First-principles data

Ti$_3$Si$_4$ [Cmcm, orthorhombic]
functional: r²SCAN
degree of elongation of the equilibrium particle shape: 1.05
equilibrium crystal shape (ECS) flatness: 1.13
area fraction of the dominant facet family in the Wulff shape: 28 %
surface energy weighted by Wulff facet area fractions: 1.378 J/m^2
formation energy of a 5 nm nanoparticle: -0.422 eV per atom
sphericity of the equilibrium crystal shape: 0.93

CaNi2Si [P63/mmc]
functional: r2SCAN+rVV10
degree of elongation of the equilibrium particle shape: 1
equilibrium crystal shape (ECS) flatness: 1.25
area fraction of the dominant facet family in the Wulff shape: 29 %
surface energy weighted by Wulff facet area fractions: 1.625 J/m^2
formation energy of a 5 nm nanoparticle: -0.322 eV per atom
sphericity of the equilibrium crystal shape: 0.96

YSc$_2$S$_4$ [Cmcm, orthorhombic]
functional: r²SCAN
degree of elongation of the equilibrium particle shape: 1.04
equilibrium crystal shape (ECS) flatness: 1.06
area fraction of the dominant facet family in the Wulff shape: 41 %
surface energy weighted by Wulff facet area fractions: 0.72 J/m^2
formation energy of a 5 nm nanoparticle: -2.144 eV per atom
sphericity of the equilibrium crystal shape: 0.89

Sc2Al [P63/mmc]
functional: r²SCAN
degree of elongation of the equilibrium particle shape: 1.08
equilibrium crystal shape (ECS) flatness: 1
area fraction of the dominant facet family in the Wulff shape: 49 %
surface energy weighted by Wulff facet area fractions: 1.37 J/m^2
formation energy of a 5 nm nanoparticle: -0.145 eV per atom
sphericity of the equilibrium crystal shape: 0.94

TaW2B4 [Immm]
functional: r²SCAN
degree of elongation of the equilibrium particle shape: 1.09
equilibrium crystal shape (ECS) flatness: 1.06
area fraction of the dominant facet family in the Wulff shape: 66 %
surface energy weighted by Wulff facet area fractions: 2.21 J/m^2
formation energy of a 5 nm nanoparticle: -0.327 eV per atom
sphericity of the equilibrium crystal shape: 0.90

Zr$_4$SnC$_2$ [Cmcm, orthorhombic]
functional: r²SCAN
degree of elongation of the equilibrium particle shape: 1.06
equilibrium crystal shape (ECS) flatness: 1
area fraction of the dominant facet family in the Wulff shape: 46 %
surface energy weighted by Wulff facet area fractions: 1.699 J/m^2
formation energy of a 5 nm nanoparticle: -0.541 eV per atom
sphericity of the equilibrium crystal shape: 0.90

ZrTiMn4 [C2/m]
functional: r²SCAN
degree of elongation of the equilibrium particle shape: 1.14
equilibrium crystal shape (ECS) flatness: 1.02
area fraction of the dominant facet family in the Wulff shape: 19 %
surface energy weighted by Wulff facet area fractions: 2.06 J/m^2
formation energy of a 5 nm nanoparticle: 0.108 eV per atom
sphericity of the equilibrium crystal shape: 0.95

Lu$_2$ZrO$_5$ [Cmcm, orthorhombic]
functional: r²SCAN
degree of elongation of the equilibrium particle shape: 1.11
equilibrium crystal shape (ECS) flatness: 1.17
area fraction of the dominant facet family in the Wulff shape: 46 %
surface energy weighted by Wulff facet area fractions: 1.08 J/m^2
formation energy of a 5 nm nanoparticle: -3.654 eV per atom
sphericity of the equilibrium crystal shape: 0.87

ZrVMo [Imma, orthorhombic]
functional: r²SCAN
degree of elongation of the equilibrium particle shape: 1.01
equilibrium crystal shape (ECS) flatness: 1.025
surface energy weighted by Wulff facet area fractions: 2.44 J/m^2
formation energy of a 5 nm nanoparticle: 0.225 eV per atom
sphericity of the equilibrium crystal shape: 0.97

GdDyC$_4$ [Cmmm, orthorhombic]
functional: r²SCAN
degree of elongation of the equilibrium particle shape: 1.4
equilibrium crystal shape (ECS) flatness: 1.01
surface energy weighted by Wulff facet area fractions: 0.86 J/m^2
formation energy of a 5 nm nanoparticle: -0.225 eV per atom
sphericity of the equilibrium crystal shape: 0.80

La$_5$Pt$_2$O$_{12}$ [C2/m, monoclinic]
functional: r2SCAN+rVV10
degree of elongation of the equilibrium particle shape: 1.08
equilibrium crystal shape (ECS) flatness: 1.332
area fraction of the dominant facet family in the Wulff shape: 36 %
surface energy weighted by Wulff facet area fractions: 1.22 J/m^2
formation energy of a 5 nm nanoparticle: -2.608 eV per atom
sphericity of the equilibrium crystal shape: 0.92

Sc$_2$Ni$_2$Ge$_3$ [Cmcm, orthorhombic]
functional: r²SCAN
degree of elongation of the equilibrium particle shape: 1.07
equilibrium crystal shape (ECS) flatness: 1.1
area fraction of the dominant facet family in the Wulff shape: 47 %
surface energy weighted by Wulff facet area fractions: 1.30 J/m^2
formation energy of a 5 nm nanoparticle: -0.547 eV per atom
sphericity of the equilibrium crystal shape: 0.92

SrLa4Si3O13 [P-3]
functional: r²SCAN
degree of elongation of the equilibrium particle shape: 1
equilibrium crystal shape (ECS) flatness: 1.39
area fraction of the dominant facet family in the Wulff shape: 31 %
surface energy weighted by Wulff facet area fractions: 1.113 J/m^2
formation energy of a 5 nm nanoparticle: -3.438 eV per atom
sphericity of the equilibrium crystal shape: 0.92

Sr$_3$PtP$_4$ [Immm, orthorhombic]
functional: r²SCAN
degree of elongation of the equilibrium particle shape: 1.31
equilibrium crystal shape (ECS) flatness: 1.07
area fraction of the dominant facet family in the Wulff shape: 33 %
surface energy weighted by Wulff facet area fractions: 0.67 J/m^2
formation energy of a 5 nm nanoparticle: -0.985 eV per atom
sphericity of the equilibrium crystal shape: 0.91

W$_3$B$_2$ [P4/mbm, tetragonal]
functional: r²SCAN
degree of elongation of the equilibrium particle shape: 1
equilibrium crystal shape (ECS) flatness: 1.06
surface energy weighted by Wulff facet area fractions: 2.957 J/m^2
formation energy of a 5 nm nanoparticle: -0.013 eV per atom
sphericity of the equilibrium crystal shape: 0.95

Sc2InS [R-3m]
functional: r2SCAN+rVV10
degree of elongation of the equilibrium particle shape: 1.26
equilibrium crystal shape (ECS) flatness: 1
area fraction of the dominant facet family in the Wulff shape: 91 %
surface energy weighted by Wulff facet area fractions: 1.04 J/m^2
formation energy of a 5 nm nanoparticle: -1.147 eV per atom
sphericity of the equilibrium crystal shape: 0.83

Y$_2$TeS [R3m, rhombohedral]
functional: r²SCAN
degree of elongation of the equilibrium particle shape: 1.01
equilibrium crystal shape (ECS) flatness: 1
area fraction of the dominant facet family in the Wulff shape: 56 %
surface energy weighted by Wulff facet area fractions: 0.823 J/m^2
formation energy of a 5 nm nanoparticle: -1.763 eV per atom
sphericity of the equilibrium crystal shape: 0.92

Sr$_3$Bi$_2$O [Cmcm, orthorhombic]
functional: r2SCAN+rVV10
degree of elongation of the equilibrium particle shape: 1.02
equilibrium crystal shape (ECS) flatness: 1.181
area fraction of the dominant facet family in the Wulff shape: 21 %
surface energy weighted by Wulff facet area fractions: 0.67 J/m^2
formation energy of a 5 nm nanoparticle: -1.503 eV per atom
sphericity of the equilibrium crystal shape: 0.95

chalcopyrite ZnSnP2 [I-42d]
functional: r2SCAN+rVV10
degree of elongation of the equilibrium particle shape: 1.06
equilibrium crystal shape (ECS) flatness: 1
area fraction of the dominant facet family in the Wulff shape: 34 %
surface energy weighted by Wulff facet area fractions: 1.00 J/m^2
formation energy of a 5 nm nanoparticle: -0.093 eV per atom
sphericity of the equilibrium crystal shape: 0.97

Ho$_6$FeBi$_2$ [P$\bar{6}$2m, hexagonal]
functional: r2SCAN+rVV10
degree of elongation of the equilibrium particle shape: 1.19
equilibrium crystal shape (ECS) flatness: 1
area fraction of the dominant facet family in the Wulff shape: 32 %
surface energy weighted by Wulff facet area fractions: 1.15 J/m^2
formation energy of a 5 nm nanoparticle: -0.277 eV per atom
sphericity of the equilibrium crystal shape: 0.96

V7Ge [Pm-3]
functional: r²SCAN
degree of elongation of the equilibrium particle shape: 1
equilibrium crystal shape (ECS) flatness: 1
surface energy weighted by Wulff facet area fractions: 2.74 J/m^2
formation energy of a 5 nm nanoparticle: 0.072 eV per atom
sphericity of the equilibrium crystal shape: 0.99

Zr2ZnN [Cmcm]
functional: r²SCAN
degree of elongation of the equilibrium particle shape: 1.05
equilibrium crystal shape (ECS) flatness: 1.077
area fraction of the dominant facet family in the Wulff shape: 33 %
surface energy weighted by Wulff facet area fractions: 1.77 J/m^2
formation energy of a 5 nm nanoparticle: -0.926 eV per atom
sphericity of the equilibrium crystal shape: 0.92

Ti$_3$B$_4$ [Immm, orthorhombic]
functional: r²SCAN
degree of elongation of the equilibrium particle shape: 1.01
equilibrium crystal shape (ECS) flatness: 1.28
surface energy weighted by Wulff facet area fractions: 2.907 J/m^2
formation energy of a 5 nm nanoparticle: -0.761 eV per atom
sphericity of the equilibrium crystal shape: 0.91

V$_4$AlC$_3$ MAX phase
functional: r²SCAN
degree of elongation of the equilibrium particle shape: 1.21
equilibrium crystal shape (ECS) flatness: 1
area fraction of the dominant facet family in the Wulff shape: 43 %
surface energy weighted by Wulff facet area fractions: 2.36 J/m^2
formation energy of a 5 nm nanoparticle: -0.407 eV per atom
sphericity of the equilibrium crystal shape: 0.92